r2SCAN molecular dynamics predicts that a recoiling O atom in SiO2 (α-quartz structure, bonded to 2 Si, 180-atom cell at 0 K, kicked about 3° off [0001], 68° from pointing at a bonded neighbour, on a line that passes 1.2 Å from the O atom 3.0 Å ahead) (remark: not checked against measurements) has a stored defect energy after relaxation (14.3 eV PKA) of 7.82 eV.
optB88-vdW//rev-vdW-DF2 gives Al(CH3CH(CH2)CH3)(iPr-amd) adsorbed on Al/Co-terminated CoAl(110) (iPr-amd: N,N'-diisopropylacetamidinate) (remark: the same calculation in rev-vdW-DF2 missed its lab check) a formation energy relative to Al(s), CH4(g), NH3(g) and H2(g) of 5.58 eV.
ωB97X-D3(BJ) predicts that gaseous SiPh(OMe)3 (name: trimethoxy(phenyl)silane) has a distance from central Si to ligand C of 1.853 angstrom, a distance from central Si to ligand O of 1.634 angstrom, a minimum bond angle θ(C–Si–O) of 107 deg, a θ_max(C–Si–O) of 114 deg, a smallest O–Si–O bond angle of 106 deg and a maximum O–Si–O valence angle of 113 deg.
r2SCAN+rVV10 predicts that the reaction HfCp(NMe2)3 → Hf(C5H5)(NMe2)2* + NMe2* (HfCp(NMe2)3 = (cyclopentadienyl)tris(dimethylamido)hafnium) at a full inhibitor layer of hexanethiol (bound by HexSH → C6H13S* + ½ H2; 6.1 per nm²), less one molecule per cell, on W (110), bare (cell footprint 1.48 nm²) (remark: not checked against measurements; from a constrained structure, not a true saddle; the inhibitors move aside, over an unknown barrier; the reference layer relaxed to a lower form) has a TS energy relative to separated reactants of 8.05 eV, a ΔE‡ (from the adsorbed state) of 8.82 eV and a ΔE‡ shift of the TS level by the inhibitor (inhibited − uninhibited, best site on each) of 11.02 eV.
HSE gives the B(Si)–H(i) center in beta-trisilicon tetranitride (lowest-energy configuration for each charge state) (remark: it may have changed its form; not checked against measurements) a ΔE_form (-2% biaxial strain, (001) plane, q = 0) of -156 meV and a ΔE_form (+2% biaxial strain, (001) plane, q = 0) of -210 meV.
ωB97M-V/SMD//B3LYP-D4 predicts that the first transition state in the aqueous oxidation of the Si-Sn bond of SiF3-SnH3 (a cluster model of SiGeSn) by HO2⁻ (3 further explicit waters, etchant at 1 mol/L, multistep oxidation; at this point: Si-O forms and H transfer) has a WBI(Si–Sn_leaving) of 0.90, an intrinsic atomic orbital partial charge on the central silicon atom of 1.57 e, a partial charge on the leaving tin from intrinsic atomic orbital analysis of 0.51 e and a Wiberg bond order of the Si–O bond being formed of 0.07.
rev-vdW-DF2 gives SiClF3 adsorbed on the Si-terminated (112) surface of tetragonal WSi2 a ΔE_ZPE upon adsorption of 0.02 eV, a net adsorbate charge (Bader partitioning of the electron density) of -0.05 e, a ΔΦ_ads at an area of 1.24 nm² per adsorbate of 0.04 eV and a wavenumber of the stiffest harmonic adsorbate mode of 960 cm⁻¹.
ωB97M-V//ωB97X-D3(BJ) gives non-resonant production of the I⁺/H⁻ ion pair by electron impact on gaseous HI (remark: not checked against measurements) a thermochemical threshold at 0 K of 12.49 eV.
ωB97M-V/SMD//B3LYP-D4 with no outer waters gives aqueous [CrO(O2)2(H2O)] (roughly pentagonal pyramidal, singlet, ligand bound by 4 O; ligand, in any protonation state: peroxide) a lowest Wiberg bond order from Cr to the ligand's O of 0.71, a highest Wiberg bond order from Cr to the ligand's O of 0.77, a Cr–O(oxo) WBI of 2.05 and a Wiberg bond order between Cr and coordinated water of 0.30.
HSE predicts that ZrO2 (monoclinic, P21/c) with an overall Al cation-site occupancy of 6.25%, a compensating O-site vacancy fraction of 1.56% and dopants filling in sequence consecutive cation planes parallel to the polar phase's ac plane (variable-cell relaxation to zero stress, Zr30Al2O63 supercell) (remark: not checked against measurements) has a shortest pseudocubic lattice parameter of 5.133 angstrom, an intermediate-length cell edge in the pseudocubic setting of 5.168 angstrom and a longest edge of the pseudocubic cell of 5.329 angstrom.
ωB97M-V/SMD//B3LYP-D4 predicts that the aqueous oxidation of the Si-H bond of SiH(SiH3)2-H (a cluster model of silicon) by H2O2 with HCl (microsolvated by 3 additional waters, 1 M etchant with its components preassociated, oxidation in a single step) (remark: this method missed its lab check; probably too high, as this functional overestimates saddles with a long O-O bond) has a gas-phase electronic energy term in the Gibbs free energy barrier ΔG‡ at 25 °C of 64.9 kJ/mol, a continuum solvation term of the activation Gibbs energy ΔG‡ at 25 °C of 32.9 kJ/mol, a ZPE correction to the activation free energy at 25 °C of -6.0 kJ/mol, a thermal enthalpy contribution to the Gibbs free energy of activation at 25 °C of 2.7 kJ/mol and an entropic contribution (−TΔS‡) to the Gibbs free energy of activation at 25 °C of 45.8 kJ/mol.
r2SCAN with HSE06 band edges predicts that the Hf(Si) defect in tetragonal GeSi3 (#115) (ordered alloy, Wyckoff position 2g with 2 Si and 2 Ge neighbors at an average distance of 2.38 Å) (remark: this method missed its lab check) has an only thermodynamically stable charge state of 0.00 e.
HSE06 on r2SCAN geometries gives an In atom (bonded to 5 O; to 6 O without the defect; 3.64 Å from the defect) at an O vacancy holding one H (charge +1; as H on metal; the missing O was bonded to 2 In and 1 Ga; nearest metals Ga at 1.8 Å, In at 2.6 Å, In at 2.6 Å, Ga at 2.9 Å and In at 3.6 Å) in non-crystalline In-Ga oxide of metal composition In:Ga = 3:1 (remark: such values missed their lab check, which had only other elements; a learned potential made the glass; the sign means little, as η is near 1) a quadrupole coupling constant C_Q of ¹¹⁵In of 302 MHz.
ωB97M-V//ωB97X-D3(BJ) gives the unimolecular decomposition of the free RuCl2Br2 cation to Br + RuCl2Br⁺ (remark: not checked against measurements; a ground state's spin is unsure) a fragmentation energy at 0 K of 1.89 eV.
B2GP-PLYP-D3(BJ)//ωB97X-D3(BJ) gives the gas-phase dissociative electron attachment e⁻ + GeCl2(OEt) → GeCl2⁻ + OEt (remark: not checked against measurements; a structure keeps a stray imaginary mode) a thermochemical threshold at 0 K of 0.34 eV.
r2SCAN-D4//ωB97X-D3(BJ) gives the loss of H⁻ from CHFBrI on gas-phase electron attachment to leave neutral CFBrI (remark: not checked against measurements) a thermochemical threshold at 0 K of 3.13 eV.